Calculated properties

Crystal & Symmetry & Method & Shear modulus (Hill average) [GPa] & Young's modulus (Hill average) [GPa] & Elastic constant C11 [GPa] & Elastic constant C12 [GPa] & Elastic constant C13 [GPa] & Elastic constant C33 [GPa] \\
\hline
Cd6Se5Te & P31m & PET-OMAD-S (machine-learned potential) & 13.86 & 37.97 & 67.35 & 41.87 & 34.86 & 78.89 \\